Formula, Symmetry, Case, Theory, Remark, Result
Nb₄Ag₂O₁₁, C2/m, -, rev-vdW-DF2, doubtful, directionally averaged hole effective mass (harmonic mean) 2.919 m_0
TaO₂F, P4₂/mmc, at 3 GPa, GGA-PBE, doubtful, directionally averaged hole effective mass (harmonic mean) 2.148 m_0
TiS₂, I-42d, at 1.5 GPa, GFN1-xTB (tight binding), doubtful: it relaxed to a cell whose proportions differ from the given one's by over 8%, directionally averaged hole effective mass (harmonic mean) 2.565 m_0
Ga₂BP₃, Cc, -, LDA, -, directionally averaged hole effective mass (harmonic mean) 0.278 m_0; Hill shear modulus 76.69 GPa; Young's modulus (Voigt–Reuss–Hill average) 187.0 GPa; Poisson's ratio (Hill) 0.219; H_V (empirical estimate) 11.58 GPa
ordered Sn₂.₂₅Si₀.₇₅O₄, C222, -3% biaxial strain in the (001) plane, GGA-PBEsol, -, directionally averaged hole effective mass (harmonic mean) 1.195 m_0; E_strained − E_unstrained 16.17 meV per atom; average in-plane stress (tensile positive) -6.413 GPa
ordered W₀.₂₅Mo₀.₇₅SSe, P3m1, -, r²SCAN+rVV10, -, directionally averaged hole effective mass (harmonic mean) 0.943 m_0
TaScO₄, P-4m2, -, RPBE, -, directionally averaged hole effective mass (harmonic mean) 1.450 m_0
TiSiO4, P2, -2.4% uniaxial strain along [010], SCAN, doubtful, directionally averaged hole effective mass (harmonic mean) 2.153 m_0
Ge₂As₂Te₅, P-3m1, -1.6% biaxial strain in the (0001) plane, rSCAN, doubtful: the gap is so narrow that the bands may be inverted, directionally averaged hole effective mass (harmonic mean) 0.083 m_0
Sn₂FeNaO₆, C2/c, -0.8% biaxial strain in the (001) plane, GGA-PBEsol, not the ground state; doubtful, directionally averaged hole effective mass (harmonic mean) 1.812 m_0
In2GaAlO6, P-6m2, "-2.25% biaxial strain in the (0001) plane, other dimensions held", WC, doubtful, directionally averaged hole effective mass (harmonic mean) 1.956 m_0
ScTlSSe, R3m, -, GGA-PBE, -, directionally averaged hole effective mass (harmonic mean) 0.263 m_0
ordered Sn₀.₂₅Ge₀.₇₅Se₂, P-4, -, GLLB-SC, -, directionally averaged hole effective mass (harmonic mean) 0.465 m_0
CsBa2PI2, P-6m2, -, RPBE, doubtful, directionally averaged hole effective mass (harmonic mean) 2.129 m_0
ReO3-type ScF₃, -, -, GGA-PBEsol, doubtful, directionally averaged hole effective mass (harmonic mean) 3.358 m_0
In2BAlN4, I-4, -, PBEsol+D3, -, directionally averaged hole effective mass (harmonic mean) 1.058 m_0